Simulation summary

thermal ALD Mo on Mo(110), pulse sequence Mo(C6H6)(CO)3 → 1,3-cyclohexadiene (doses: 10 Pa for 2 s then 100 Pa for 10 s, with 5 s purges, chd: 1,3-cyclohexadiene) was studied in a mean-field microkinetic model on optB88-vdW//rev-vdW-DF2 (worse than guessing on published processes) (remark: this model missed its lab check; the model has no sink for the precursor's carbon, so any that stays limits growth; self-limited growth, with solid C favoured; the precursor alone deposits more if its residues can form a compound; growth that counts as self-limited may still rise with the dose), where its net Mo growth per cycle (400 °C) equals 2.4 atoms/nm².
Within ωB97M-V/SMD//B3LYP-D4, the H2SO4-aided reaction of Si(NHSiH3)3-NH2 (SiN cluster model) with liquid water to break the Si-N bond (associative mechanism, 3 additional explicit waters, preformed etchant complex at 1 mol/L) (remark: this method missed its lab check) is found to have an electronic energy of the reactant complex relative to the separated reactants of -84.9 kJ/mol, an electronic energy of the first transition state relative to the separated reactants (Si-O forms) of -67.2 kJ/mol, an electronic energy of the first intermediate relative to the separated reactants (adduct) of -81.7 kJ/mol, an electronic energy of the second transition state relative to the separated reactants (H transfer) of -62.0 kJ/mol, an electronic energy of the second intermediate relative to the separated reactants (adduct) of -83.9 kJ/mol and an electronic energy of the third transition state relative to the separated reactants (H transfer) of -83.5 kJ/mol.
the reaction dmbd* + O* → CH3C(CH2)C(CH2)CH2* + OH* on Ru(10-15) (dmbd: 2,3-dimethylbutadiene) was studied in rev-vdW-DF2 (remark: not checked against measurements), where its reaction energy (each species adsorbed separately) equals 0.19 eV.
Within r2SCAN + T-matrix and Boltzmann transport, Ga on Zr's site in monoclinic ZrO2 (P21/c) (charge -1, no free-carrier scattering, 1e20 defects/cm³) (remark: this method missed its lab check on dopants that give free carriers; the defect's scattering is probably a little low; the host's anharmonic force constants fit less well than usual) is found to have a mean phonon-defect scattering rate (1.5 THz) of 1.9 ns⁻¹, a mean phonon-defect scattering rate (2 THz) of 6.9 ns⁻¹, a mean phonon-defect scattering rate (3 THz) of 74 ns⁻¹, a mean phonon-defect scattering rate (4 THz) of 84 ns⁻¹, a mean phonon-defect scattering rate (6 THz) of 74 ns⁻¹ and a mean phonon-defect scattering rate (8 THz) of 110 ns⁻¹.
Within r2SCAN+rVV10, HNMe2 adsorbed on bare wurtzite ZnO(10-10) (molecular adsorbate, areal density 0.75 nm⁻²) is found to have a net Bader charge on the adsorbate of 0.12 e and a vacuum level shift on adsorption of -0.70 eV.
Within ωB97X-D3(BJ), gaseous NbOF3⁻ (doublet, anion of: trifluorooxoniobium) is found to have a zero-point energy of 0.215 eV, a lowest harmonic wavenumber of 95 cm-1 and a highest harmonic wavenumber of 964 cm-1.
Within RPBE, a •N≡Ga3 center near the interface of Al2SiO5 on GaN(0001) (1.1 Å into the GaN from interface 2, the N face, (000-1), of GaN against Al2SiO5, total charge 0, reaction: N• + H2 → N-H + H) (remark: one path at one site in one model; the start was held apart, and is no minimum; a doubtful saddle; no saddle lies above both ends; the released atom ends up bonded, not free; not checked against measurements) is found to have a forward barrier of 0.00 eV.
Within HSE06 ΔSCF on r2SCAN+rVV10 geometries, a C atom (in C3H9Si; bonded to 3 H and Si; one of 3 alike) of the adsorbed product of the step O-H* + SiMe3(NMe2) → O-SiMe3* + HNMe2 on OH- and H-passivated Si(100)-2×1 (one of each per dimer, OH lining one side of the row and H the other) (coverage = 0.85/nm2) (remark: its lab check passed, but had no case like this; the product may have lower forms) is found to have a core-level C 1s binding energy (from the vacuum level of the adsorbate-free surface, calibrated to one measured line) of 288.63 eV.
The reaction Cl* + SiMe3* → SiMe3Cl (ligand's removal by a reducing agent's fragment; following SiMe3Cl → SiMe3* + Cl*; the grafted Si is bonded to one Al of the surface) on bare Al(111) (1.10 nm² cell) was studied in transition-state theory on RPBE//r2SCAN+rVV10 (remark: not checked against measurements), where its log10 of the rate constant of crossing the barrier in s⁻¹ (100 °C) equals -3.9, its log10 of the rate constant of crossing the barrier in s⁻¹ (200 °C) equals -0.5, its log10 of the rate constant of crossing the barrier in s⁻¹ (300 °C) equals 1.7 and its log10 of the rate constant of crossing the barrier in s⁻¹ (400 °C) equals 3.2.
Within r2SCAN ΔSCF on r2SCAN+rVV10 geometries, a surface O atom (bonded to H and Si, and to Al of the adsorbate; donating an H bond to O; 0.1 Å below the adsorbate-free surface's top heavy atom) beside intact adsorbed AlBr3 on (101) face of alpha-cristobalite SiO2 carrying 4.9 hydroxyls per square nanometre as single silanols (coverage = 0.61/nm2) (remark: its lab check passed, but had no case like this) is found to have a core-level O 1s binding energy (from the vacuum level of the adsorbate-free surface, calibrated to one measured line) of 539.91 eV, a core-level O 1s binding-energy shift (relative to the substrate's own line) of 1.94 eV, an initial-state part of the O 1s shift (relative to the substrate's own line) of 1.84 eV and a final-state (screening) part of the O 1s shift (relative to the substrate's own line) of 0.10 eV.
Within r2SCAN-D4/SMD//B3LYP-D4, the aqueous cleavage of the Ge-H bond of GeH(GeH3)(OH)-H (a cluster model of germanium) by OH⁻ (3 further explicit waters, etchant at 1 mol/L, associative path) (remark: this method missed its lab check; the change with temperature is unreliable; ωB97M-V's barriers for Ge and SiGe are far above those from measured etch rates) is found to have a log10 of the Eyring rate per bond in s⁻¹ (80 °C, 1 mol/L of etchant) of -4.2.
Within PBE0-D3(BJ)//ωB97X-D3(BJ), dissociative electron capture by gaseous MoSCl to give MoS⁻ and atomic chlorine (remark: not checked against measurements) is found to have a thermochemical threshold energy at 0 K of 2.83 eV.
Within LAK on r2SCAN geometries, a Zn atom (bonded to 4 O; 3.54 Å from the defect) at an O vacancy (charge +2; the missing O was bonded to 2 In, 1 Ga and 1 Zn; nearest metals In at 1.9 Å, Zn at 2.0 Å, Ga at 2.4 Å, In at 2.6 Å and Zn at 3.2 Å) in amorphous mixed oxide of indium, gallium and zinc in the atomic proportions 1:1:4 (remark: such values missed their lab check; a learned potential made the glass) is found to have a quadrupole coupling C_Q of ⁶⁷Zn of -21.5 MHz.
Within harmonic transition-state theory on optB88-vdW//rev-vdW-DF2, the dissociation of cyclo[C(CH3)(SiCl2)CHCHCHCH]* into cyclo[C(CH3)(SiCl)CHCHCHCH]* and Cl* on the Si-terminated PtSi(011) surface (axes b < a < c) (remark: the same calculation in rev-vdW-DF2 missed its lab check on barriers) is found to have a log10 of the forward rate constant in s⁻¹ (200 °C) of 7.6, a log10 of the forward rate constant in s⁻¹ (300 °C) of 8.6 and a log10 of the forward rate constant in s⁻¹ (400 °C) of 9.3.
Si segregated to the Σ11 (113)[1-10] symmetric tilt GB in face-centred cubic Cu (replacing Cu, 3.14 solute atoms per nm²) was studied in LAK + Landauer transport (remark: the same calculation in r2SCAN missed its lab check on pure metals' clean boundaries; may not be converged), where its specific resistance added to the clean boundary's equals 0.148 fΩ m², its specific resistance equals 0.215 fΩ m², its mean electron reflection probability equals 19.5 % and its Landauer conductance per area equals 0.9108 ×10¹⁵ S/m².
Within CCSD(T)//PBE0-D3(BJ), the gas-phase reaction BiH2(NMe2) → BiH + HNMe2 (remark: not checked against measurements; spin-orbit coupling is treated only roughly) is found to have a reaction enthalpy at 298 K of -18.1 kJ/mol.
the reaction CC(CF3)O* → CF3CO* + C* on Ir(111) was studied in rev-vdW-DF2, where its C-C distance in the transition state (breaking bond) equals 2.04 Å, its magnitude of the transition state's imaginary frequency (rigid slab) equals 251 cm-1, its net Bader charge on the adsorbate in the transition state equals -0.77 e and its zero-point correction to the forward barrier equals -0.04 eV.
An In atom (with a share of the trapped electrons; neighbours O at 2.12, 2.18, 2.34 and 2.49 Å; nearest metal In at 2.79 Å; 3.41 Å from the defect) at interstitial H (charge -1; as a hydroxyl; nearest metals Ga at 2.4 Å, In at 2.4 Å, Ga at 2.4 Å, In at 2.7 Å and Ga at 2.7 Å) in amorphous InGaO_x (In/Ga = 2/1) was studied in r²SCAN (remark: a learned potential made the glass; the structure isn't a minimum in HSE06; metals trap two of the electrons, and in HSE06 such forms are almost never as stable as charge +1), where its gain of s electrons in the atom's sphere (relative to the same atom without the defect) equals 0.22.
Within r2SCAN ΔSCF on r2SCAN+rVV10 geometries, an O atom (in CO2; bonded to C, and to Hf of the surface; one of 2 alike) of reacted CO2 (turned into CHO3 (with OH from the slab, on Hf)) on hydroxylated (-111) surface of monoclinic HfO2 with 2.3 terminal and 2.3 bridging OH groups per nm² (coverage = 0.76/nm2) (remark: not checked against measurements; other products may be lower) is found to have a core-level O 1s binding-energy shift (relative to O bonded to C in gaseous CO2) of -4.08 eV, an initial-state part of the O 1s shift (relative to O bonded to C in gaseous CO2) of -1.73 eV and a final-state (screening) part of the O 1s shift (relative to O bonded to C in gaseous CO2) of -2.35 eV.
a water interstitial (H2O or 2 OH) in amorphous In-Ga-Zn oxide of atomic ratio In:Ga:Zn = 1:4:1 (at a site beside a void where it rests at charge 0 as a whole molecule, with O bonded to In at 2.31 Å) was studied in r²SCAN (remark: a learned potential made the glass; not checked against measurements, and a related check on crystals missed; one site in one model), where its energy as two hydroxyls less that as the whole molecule equals 0.06 eV.
Within rev-vdW-DF2, the reaction Ti(CH3CH(CH3)O)(NH3)* → Ti(CH3CH(CH3)O)(NH2)* + H* on N/Ti-terminated TiN(100) (remark: this method missed its lab check; the barrier may be too low, as DFT didn't follow the whole path) is found to have an activation barrier from the adsorbed reactant of 0.37 eV.
the dissociation of adsorbed WH2 into adsorbed WH and H on W(110) was studied in harmonic transition-state theory on RPBE//rev-vdW-DF2, where its log10 of the forward rate constant in s⁻¹ (200 °C) equals 7.4, its log10 of the forward rate constant in s⁻¹ (300 °C) equals 8.4, its log10 of the forward rate constant in s⁻¹ (400 °C) equals 9.1 and its log10 of the backward rate constant in s⁻¹ (300 °C, per site at unit coverages) equals 10.1.
the transfer of one N(CH3)2 ligand from adsorbed Hf(N(CH3)2)2 to the Hf/N-terminated HfN(100) surface to leave adsorbed Hf(N(CH3)2) was studied in rev-vdW-DF2 (remark: this method puts whole depositions too far uphill; the program warned about an electronic state), where its reaction energy (each species adsorbed separately) equals 1.29 eV.
the electron-attachment-induced cleavage of vapor-phase GeHBr into neutral GeBr and the atomic hydrogen anion was studied in ωB97M-V//ωB97X-D3(BJ) (remark: not checked against measurements), where its thermochemical threshold energy at 0 K equals 1.99 eV.
A metal with a share of the trapped electrons at an O vacancy holding one H (charge -1; with two electrons trapped on metals) in amorphous mixed oxide of indium, gallium and zinc in the atomic proportions 2:1:3 was studied in r²SCAN (remark: such values missed their lab check, which had only other elements; a learned potential made the glass; some sites may ionize in a larger cell; some sites include a lasting rearrangement of the glass; most sites are probably less stable than at charge +1), where its size of the quadrupole coupling C_Q of ¹¹⁵In (mean over 8 sites where that is In) equals 346 MHz, its size of the quadrupole coupling C_Q of ¹¹⁵In (lowest of 8 sites where that is In) equals 220 MHz, its size of the quadrupole coupling C_Q of ¹¹⁵In (highest of 8 sites where that is In) equals 564 MHz and its scatter (1σ) of the size of the quadrupole coupling C_Q of ¹¹⁵In (over 8 sites where that is In) equals 121 MHz.
Within rev-vdW-DF2, a lone Co ad-atom directly on GaAs(110), with no layer in between (not restricted to non-reactive adsorption) (remark: the same calculation in r2SCAN+rVV10 missed its lab check; it reacts with the surface, and a lower structure may well be missing) is found to have a binding energy against the free atom (positive if bound) of 3.35 eV.
Within ωB97M-V//ωB97X-D3(BJ), the gas-phase dissociation MoO2Cl2(SMe2)⁺ (rearranged) → MoO2Cl2 + Me2S⁺ (remark: not checked against measurements) is found to have a dissociation energy at 0 K of 0.84 eV.
Substitutional K on the Al site (KAl) in w-AlN (under the most favourable growth conditions for the dopant, Δμ_K = 0 eV and Δμ_Al = -2.23 eV relative to the elemental phases) was studied in r2SCAN with HSE06 band edges (remark: not converged with the cell's size; not checked against measurements), where its formation energy with Fermi level at valence band top (charge -2) equals 11.43 eV and its formation energy with Fermi level in mid gap equals 5.83 eV.
dissociative electron ionisation of an isolated CoI(CO)2 molecule into Co(CO)2⁺, atomic iodine and 2 outgoing electrons was studied in r2SCAN-D4//ωB97X-D3(BJ) (remark: not checked against measurements), where its thermochemical threshold energy at 0 K equals 10.08 eV.
the reaction cyclo[C(CHC)CHCHCHCH]* → CHCHCHC(CH)CHC* on Rh(111) precovered with 4.0 CO per nm² (1.01 nm² cell) was studied in RPBE//rev-vdW-DF2 (remark: not checked against measurements), where its reaction energy (each species adsorbed separately) equals 0.78 eV.
1.0×10²¹ cm⁻³ Ge-doped SiC (polytype 4H, P63mc, C-site dopant fraction 2.08%) (neutral dopants periodically arranged on quasi-cubic sites (4 Si neighbors, symmetry 3m), undoped lattice constants from r2SCAN, SOC omitted) was studied in r²SCAN (remark: not checked against measurements; another form is close in energy, and other methods may prefer it), where its shift on doping of the fourth-lowest level into which the conduction band edge splits equals 0.229 eV and its spectral weight of the fourth-lowest level into which the conduction band edge splits equals 12 %.
gaseous Mg(CF3)2 (name: bis(trifluoromethyl)magnesium) was studied in ωB97X-D3(BJ), where its zero-point energy equals 0.698 eV.